1. Y4CdS7 (space group Cm): r2SCANh net magnetic moment μ 0.00 μ_B/atom
2. Fe3ZrN4 (space group Pm-3m, No. 221), double counting: following, kelvin: 600: PBEsol+DMFT at 600 K, paramagnetic band gap of the paramagnetic state from DMFT 0.0 eV, DMFT long-time local moment along one axis in the paramagnetic state, maximum over sites 4.3 Bohr magnetons, largest instantaneous local magnetic moment along one axis from DMFT 4.33 Bohr magnetons